Simulation summary

Compound	Space group	System	Theory	Remark	Result	expt.
PdSrSb	P63/mmc, hexagonal	neutral B interstitial, 24-atom cell	LAK	doubtful	density of states within about 0.4 eV of the Fermi energy 0.294 states/eV per atom	-
Zr4CO	Pnc2, orthorhombic	neutral Zr self-interstitial, 24-atom cell	r2SCAN+SOC	-	density of states within about 0.4 eV of the Fermi energy 0.584 states/eV per atom	-
MoTa2Ti6	P-3, trigonal	-	r2SCAN+SOC	-	density of states within about 0.4 eV of the Fermi energy 1.038 states/eV per atom	-
MnAl	Pm-3m	-	DFT-HSE06	-	density of states within about 0.4 eV of the Fermi energy 0.332 states/eV per atom; degree of spin polarisation around EF -58.36 %; largest atomic spin magnetic moment 3.935 μB	MnAl (τ, P4/mmm): ordered moment 1.94 μB (for Mn)
Zr5HfN3	Cmmm, orthorhombic	neutral vacancy on the Zr sublattice (site 4 of 4), 36-atom cell	HSE12s	-	density of states within about 0.4 eV of the Fermi energy 0.450 states/eV per atom	-
Ga2InB2Sb5	Cm, monoclinic	neutral vacancy on the Ga sublattice (site 2 of 2), 30-atom cell	N12	-	density of states within about 0.4 eV of the Fermi energy 0.241 states/eV per atom	-
Pt2IrRuLa8	P2/m, monoclinic	Ga-on-Pt substitution, 1 in 8	DFT-PBEsol	-	density of states within about 0.4 eV of the Fermi energy 1.042 states/eV per atom	-
Au2Mg2Ca	I4/mmm, tetragonal	Cd-on-Ca substitution, 1 in 5	DFT-r2SCAN	-	density of states within about 0.4 eV of the Fermi energy 0.378 states/eV per atom	-
Y8Ca	I4/mmm, tetragonal	neutral N interstitial, 27-atom cell	r2SCAN+D3(BJ)	-	density of states within about 0.4 eV of the Fermi energy 1.502 states/eV per atom	-
L12 Ni3Ge	-	-	DFT-r2SCAN	-	density of states within about 0.4 eV of the Fermi energy 0.656 states/eV per atom	-
CuY3Mg3Ge2	P-62m, hexagonal	neutral vacancy on the Y sublattice, 27-atom cell	r2SCAN+D3(BJ)-ATM	-	density of states within about 0.4 eV of the Fermi energy 0.329 states/eV per atom	-
CuLaO3	R-3c, rhombohedral	Cd-on-Cu substitution, 12.5% Cd	DFT-PBEsol	-	density of states within about 0.4 eV of the Fermi energy 0.261 states/eV per atom	-
Zr4BN2	P21/m	neutral N vacancy, 28-atom cell	r2SCAN+D3(BJ)-ATM+SOC	-	density of states within about 0.4 eV of the Fermi energy 0.437 states/eV per atom	-
B2 AlCo	-	Hg-on-Al substitution, 1 in 16	DFT-HSE06	-	density of states within about 0.4 eV of the Fermi energy 0.183 states/eV per atom	-
Mn3Se4Te2	P3m1, trigonal	neutral vacancy on the Mn sublattice (site 2 of 3), 36-atom cell	DFT (LDA)	-	density of states within about 0.4 eV of the Fermi energy 0.519 states/eV per atom; degree of spin polarisation around EF 31.34 %; total spin magnetic moment of the cell 30.69 μB; largest atomic spin magnetic moment 3.576 μB	-
Nb2C	P-3m1, trigonal	Zr-on-Nb substitution, 1 in 18	r2SCAN+rVV10	-	density of states within about 0.4 eV of the Fermi energy 0.448 states/eV per atom	-